[r2SCAN+rVV10] Ag3KCl4 (space group I-42m, #121): electron density of states mass = 0.34 m_e, effective density of conduction states at 300 K = 5e+18 per cm³, distance to the next conduction band = 2.42 eV, hole mass = 1.1 m_e, hole density of states mass = 1.6 m_e, effective density of valence states at 300 K = 5.1e+19 per cm³
[r2SCAN+U+rVV10] MnRb4Br7 (space group C2/m, #12): electron density of states mass = 5.4 m_e, effective density of conduction states at 300 K = 3.1e+20 per cm³, distance to the next conduction band of its spin = 2.80 eV, hole mass = 5.3 m_e, hole density of states mass = 9.3 m_e, effective density of valence states at 300 K = 7.1e+20 per cm³
[r2SCAN] RhCu3O6 (space group R3, #146): site moments (Rh) = 0.18 μB
[r2SCAN] PdNb8Si2Sb4 (space group I-42m, #121): states at the Fermi level per eV per atom of its element (Nb 4d) = 0.77, states at the Fermi level per eV per atom of its element (Pd 4d) = 0.20, states at the Fermi level per eV per atom of its element (Si 3p) = 0.12, states at the Fermi level per eV per atom of its element (Sb 5s) = 0.016, states at the Fermi level per eV per atom of its element (Sb 5p) = 0.13
[HSE06] Al14Ca11O32 (space group C2, #5): computed least direct gap = 4.90 eV, computed band gap with spin-orbit coupling = 4.90 eV
[r2SCAN] CuBa2PoO6 (space group Fm-3m, #225): formation energy = -1.81 eV per atom
[HSE06] CoBaLi2O4 (space group I-42m, #121): computed least direct gap = 2.94 eV
[r2SCAN] Sn3InIr4Y2 (space group P-4m2, #115), 119Sn Mössbauer parameters: mean isomer shift against CaSnO3 or SnO2 = 1.44 mm/s